First-principles data

| Formula | Space group | Method | Theoretical band gap [eV] | lab value |
|---|---|---|---|---|
| RbRa2Br5 | I4/mcm | HSE06 | 5.20 | - |
| KLi₂Sb | Fm-3m | HSE06 | 2.03 | - |
| PbSeO3 | P21/m | HSE06 | 4.17 | band gap = 3.17 eV |
| TaOs₆Ir₃ | R3m | r²SCAN | 0.00 | - |